Calculated properties

When cinnabar mercury(II) telluride is calculated with r2SCAN with spin-orbit coupling, the Rashba coefficient of the conduction edge in r2SCAN is 0.24 eV Å, the share of the conduction edge's spins on one axis in r2SCAN is 92 %, the overall share of the conduction edge's spins on one axis in r2SCAN is 92 % and the valley splitting of the valence edge in r2SCAN is 0.000 meV.